AM05 gives La2FeScO6 (P4/mmm) a density of states N(E) averaged over approximately EF ± 0.2 eV of 0.366 states/eV per atom, a spin polarisation in the vicinity of the Fermi level of -77.73 % and a largest on-site spin moment of 2.067 μ_B.

DFT (r2SCAN) predicts that RuCoNiSi6 (P3m1) (uniaxially strained by +2% along [1-100], zero transverse strain) has a density of states N(E) averaged over approximately EF ± 0.2 eV of 0.315 states/eV per atom.

DFT (LDA) gives Co2NF (R3m) a density of states N(E) averaged over approximately EF ± 0.2 eV of 0.686 states/eV per atom, a mean Fermi speed of 1.533 10⁵ m/s, a spin polarisation in the vicinity of the Fermi level of -32.04 % and a largest on-site spin moment of 1.721 μ_B.

WC predicts that WTiS3Se (P3m1) has a density of states N(E) averaged over approximately EF ± 0.2 eV of 0.280 states/eV per atom.